Calculated properties

formula & symmetry & case & functional & remark & result \\
\hline
HfTaC$_{2}$ & R$\bar{3}$m, no. 166 & Cl on the C site, 25% Cl doping & DFT (LDA) & doubtful & mean distance between the dopant and its 6 nearest neighbours 2.896 angstrom \\
Hf$_{2}$Zr$_{2}$WC$_{5}$ & R$\bar{3}$m, no. 166 & N on the C site (next to 6 Zr), 6.67% N doping & DFT (PBEsol) & doubtful: the cells may differ in a second way, such as a distortion that only some of them made, so their differences needn't come from the stated change & mean distance between the dopant and its 6 nearest neighbours 2.304 angstrom \\
perovskite caesium cadmium fluoride & - & In on the Cd site, 1 in every 8 substituted & DFT (PBEsol) & doubtful & mean distance between the dopant and its 6 nearest neighbours 2.162 angstrom \\
Nb$_{5}$MoN$_{6}$ & P$\bar{6}$m2, no. 187 & Bi on the Nb site (site 3 of 3), 20% Bi doping & DFT (LDA) & - & mean distance between the dopant and its 6 nearest neighbours 2.781 angstrom; ΔV/V (per-atom volumes) 13.00 % \\
SrGa$_{2}$H$_{2}$ & P$\bar{3}$m1, no. 164 & Ta on the Sr site, 1 in every 8 substituted & DFT (PBE) & - & mean distance between the dopant and its 6 nearest neighbours 2.067 angstrom; ΔV/V (per-atom volumes) -1.568 % \\
WMoN$_{2}$ & P6$_{3}$/mmc, no. 194 & Sb on the W site, 25% Sb doping & DFT (PBEsol) & - & mean distance between the dopant and its 6 nearest neighbours 2.662 angstrom; ΔV/V (per-atom volumes) 7.601 % \\
Mg6CdZnO8 & P2/m & F substituting for O (site 3 of 4), 12.5% F & DFT (r2SCAN) & doubtful: the result may have an error that comes from the set-up or the analysis & mean distance between the dopant and its 6 nearest neighbours 2.306 angstrom \\
Ta$_{4}$NbC$_{5}$ & R$\bar{3}$m, no. 166 & B on the C site (site 2 of 3), 6.67% B doping & DFT (r2SCAN) & doubtful: the pseudopotential, basis or grid may have caused an error & mean distance between the dopant and its 6 nearest neighbours 2.245 angstrom \\